Simulation summary

DFT (PBEsol) predicts that CsUAuSe3 (Cmcm) has a V/N of 28.7 Å3/atom. r2SCAN+SOC gives TiGe₂ (I4/mmm, #139) (constrained to the MoGe₂ lattice) a computed energy band gap of 0.00 eV. Experiment gives unstrained TiGe2 (Fddd) a band gap of 0 eV (metallic, no gap). r2SCAN meta-GGA gives Ta₅Pd₂ (I4/mmm, #139) (ε_[100] = +3.6%, uniaxial) (remark: doubtful) a strain energy per atom of 10.37 meV/atom. DFT (PBEsol) gives Rh₅Ge (C2/m, #12) a V/N of 13.6 Å3/atom.